{"compound": "In4RhCa", "space_group": "Pmma", "system": "substitutional Pb on the In site (next to 2 Ca, 8 In and 2 Rh), on 1 of 16 sublattice sites", "method": "HSE", "remark": "doubtful: it includes the strain energy of another functional's geometry", "substitution energy [eV]": 0.45}
{"compound": "Cu2ScSi", "space_group": "Cmcm", "system": "neutral Cu vacancy, supercell size: 32 atoms", "method": "HISS", "density of states within about 0.4 eV of the Fermi level [states/eV per atom]": 0.317}
{"compound": "NiMg2Si(11-20)", "space_group": "P6_3/mmc", "system": "film thickness 10.2 Å", "method": "HISS", "work function [eV]": 4.13}
{"compound": "VTa2O6", "space_group": "P4_2/mnm", "system": "substitutional F on the O site (site 2 of 2), on 1 of 24 sublattice sites", "method": "PBEsol+DMFT", "remark": "not the ground state", "largest lasting moment of a d shell in the paramagnet [μB]": 2.926, "largest instantaneous moment of a d shell [μB]": 3.039}
{"compound": "PtPd5Hf10", "space_group": "Cmmm", "system": "close dopant pair", "method": "r²SCAN", "shortest distance between the two Pt atoms [Å]": 3.273}
{"compound": "TiAlScO5", "space_group": "Cmc2_1", "method": "HSE", "lattice constant a [Å]": 3.754, "lattice constant b [Å]": 9.835, "lattice constant c [Å]": 9.747}
{"compound": "α-MoB2", "space_group": "P6/mmm", "system": "(11-20) surface, 6.0 Å film", "method": "optB86b-vdW", "work function [eV]": 5.47}
{"compound": "LaAgSeTe", "space_group": "R-3m", "system": "Bi substituting for Se, 1 in 8", "method": "N12", "remark": "doubtful: the moment doesn't fit the electron count, so bands are partly filled on this k-mesh", "theoretical widest gap near the Fermi level [eV]": 0.644, "theoretical gap between filled and empty levels [eV]": 0.000}
{"compound": "L12 ScGa3", "space_group": "Pm-3m", "system": "Cd substituting for Ga, 1 in 24", "method": "HSE", "density of states within about 0.4 eV of the Fermi level [states/eV per atom]": 0.289}
{"compound": "SnSc6MgN8", "space_group": "P-42m", "system": "neutral N vacancy (next to 1 Mg and 3 Sc), supercell size: 32 atoms", "method": "HSE", "mean outward shift of the defect site's first shell of neighbours [Å]": 0.068, "largest shift of a host atom [Å]": 0.104}
{"compound": "Zn2BaSi2O7", "space_group": "Cmcm", "system": "substitutional Ge on the Si site, on 1 of 4 sublattice sites", "method": "MGGAC", "theoretical widest gap near the Fermi level [eV]": 4.103, "theoretical gap between filled and empty levels [eV]": 4.103}
{"compound": "CdLi2SiO4", "space_group": "Pmn2_1", "method": "HSE", "theoretical widest gap near the Fermi level [eV]": 4.541, "theoretical gap between filled and empty levels [eV]": 4.541}
{"compound": "CrCa2N3(100)", "space_group": "P-1", "system": "film thickness 9.4 Å", "method": "HISS", "theoretical band gap [eV]": 2.38}
{"compound": "Pt2Ag3", "space_group": "I4/mmm", "system": "(001) surface, 10.3 Å film", "method": "WC", "remark": "doubtful: it includes the strain energy of another functional's geometry", "surface energy [J/m²]": 1.32}
{"compound": "NiRhP(10-10)", "space_group": "P-62m", "system": "film thickness 5.1 Å", "method": "r2SCAN+rVV10", "work function [eV]": 4.97}
{"compound": "CuIrBa2", "space_group": "R3m", "system": "substitutional Ag on the Cu site, on 1 of 7 sublattice sites", "method": "HSE", "density of states within about 0.4 eV of the Fermi level [states/eV per atom]": 0.506}